Task: estimate the r²SCAN result for tungsten at the Σ9 (114)[1-10] symmetric tilt grain boundary in fcc rhodium (replacing rhodium 1.7 Å from the grain-boundary plane, one solute atom for every 1.23 nm²) (remark: this method missed its lab check).
Answer: E_seg relative to a substitutional site in bulk Rh (negative if bound) 0.07 eV